Computed values

RPBE run on orthorhombic VMoSi₄ (Cmmm, #65) (remark: doubtful: it includes the strain energy of another functional's geometry) finished: enthalpy of formation = -0.41 eV/atom
vdW-DF-C09 run on Heusler TiNi₂In finished: computed energy gap = 0.00 eV
r2SCAN run on rhombohedral Ga₇P₄As₃ (R3, #146) (remark: doubtful: it includes the strain energy of another functional's geometry) finished: enthalpy of formation = -0.48 eV/atom
PBEsol run on rhombohedral NbMoAl₁₀ (R3̄, #148) finished: average DOS within approximately ±0.4 eV of the Fermi level = 0.222 states/eV per atom
LDA run on vanadium diselenide, two-dimensional (2D) nanosheet finished: average DOS within approximately ±0.2 eV of the Fermi level = 0.726 states/eV per atom, spin polarization near the Fermi level = -11.11 %, maximum atom-resolved spin moment = 0.276 μ_B
optB88-vdW run on Hf4Se5Te3 (Cm), Cm order with 33% unlike pairs finished: average DOS within approximately ±0.4 eV of the Fermi level = 0.185 states/eV per atom
HSE06@PBE run on In3GaO6 (R3) finished: computed direct gap Eg,dir = 2.680 eV
PBEsol run on hexagonal Ti₅Si₃C (P6₃/mcm, #193), (0001)-plane biaxial strain: +0.5% finished: average volume per atom = 13.6 Å³/atom